First-principles data

Within r2SCAN+rVV10, the reaction NH3(g) → NH2* + H* (dissociative adsorption; NH2 goes to the Ga adatom and H to the N rest atom) at an adatom and the nearest rest atom (bare Ga and bare N) on bare GaN(000-1)-2×2 surface with Ga adatoms (1.05 nm² cell) is found to have a Bader charge of reacting Ga (TS) of 1.57 e and a Bader charge of reacting H (TS) of 0.50 e.